At the LAK with a full core hole on r2SCAN geometries level, an O atom (of a hydroxyl; neighbours Zn at 2.03 Å (which has 4 O), Zn at 2.07 Å (5 O), In at 2.35 Å (6 O); H at 0.970 Å; 0.97 Å from the defect) at interstitial H (charge +1; as a hydroxyl; nearest metals In at 2.5 Å, Zn at 2.5 Å, Zn at 2.5 Å, Ga at 2.8 Å and Zn at 3.1 Å) in amorphous InGaZnO4 (remark: such values missed their lab check; a learned potential made the glass) shows an oxygen K-edge absorption threshold shift ΔE relative to the same atom in the absence of the defect of 2.06 eV and a centre-of-gravity shift of the O K-edge absorption spectrum with respect to the same atom in the defect-free cell of 0.80 eV.